Calculations on Co2Ti2NiCuAl6 (Pmm2, #25) with MACE-MPA-0 (machine-learned potential) yield a formation energy of -0.40 eV/atom.
With PBE, we obtain for MoCo (Pm-3m, #221) a formation energy of 0.26 eV/atom.
Calculations on AlTaS4 (Cmmm, #65) with PBE yield a density of states within about 0.2 eV of the Fermi level of 0.155 states/eV per atom.
Calculations on Mn5Si3-type Y5Si3 with TPSS yield a density of states within about 0.4 eV of the Fermi level of 0.637 states/eV per atom.